Calculated properties

Q: What does derived from r²SCAN and from the RPA on formation and cohesion (on r²SCAN's orbitals) give for Mg5Pd [P-62m]?
A: The absolute difference between the RPA and DFT formation energies is 0.006 eV/atom.